Computed values

PBEsol ΔSCF on r2SCAN+rVV10 geometries predicts that an O atom (bonded to C, and to 2 W of the surface) of intact adsorbed CF3COOH on W(110) (clean surface) (adsorption density 0.88 nm⁻²) (remark: not checked against measurements) has a ΔBE(O 1s) vs. O bonded to C in CF3COOH(g) (adsorbate-free surface work function Φ added) of -2.64 eV.
r2SCAN+rVV10 gives WCl5 adsorbed on Si(111), with one CH3 on each top Si atom (coverage 0.87 per nm², intact) (remark: the gap nearly closes, so it's sensitive to the cell and method) a net Bader charge of the adsorbate of -0.30 e, a vacuum energy level shift on adsorption of 1.23 eV and an absolute net spin population of the adsorbate from Hirshfeld analysis of 1.31 Bohr magnetons.